AlB2-type vanadium diboride, Al-for-B substitution, 1 of 16 replaced / DFT-r2SCAN / a-axis length 3.055 Å / cell parameter along the c axis 3.039 Å / average distance from the impurity site to the 3 nearest atoms 1.936 Å / relative change in volume per atom 5.637 %
MoNbN in P4/nmm, (1 0 1)-oriented surface, 11.4 Å slab / DFT-r2SCAN / density of states N(E) averaged over approximately EF ± 0.2 eV 0.481 states/eV per atom
PtS2 (platinum disulfide) in Fd-3m, (0 0 1)-oriented surface, 10.0 Å slab / HLE17 / CBM depth below vacuum 6.6 eV
CaSn2O4 in Imma / DFT-r2SCAN / computed width of the largest electronic gap close to EF 1.844 eV / computed occupied-unoccupied gap 1.844 eV